At the PET-OMat-S (machine-learned potential) level, wurtzite aluminium phosphide shows a lattice thermal conductivity at 300 K, averaged over x, y and z of 80.12 W m⁻¹ K⁻¹, a phonon thermal conductivity κph in the plane normal to c at 300 K of 81.98 W m⁻¹ K⁻¹, a c-axis lattice thermal conductivity at 300 K of 76.41 W m⁻¹ K⁻¹ and a lattice thermal conductivity (κxx + κyy + κzz)/3 at 300 K with one isotope per element of 80.12 W m⁻¹ K⁻¹. In experiments on AlP (sphalerite, F-43m), the thermal conductivity is 92 W/(m K) (300 K). In experiments on AlP (zincblende, F-43m), the thermal conductivity is 0.9 W/(cm K), or 90 W/(m K) and the thermal conductivity is 90 W/(m K) (298 K).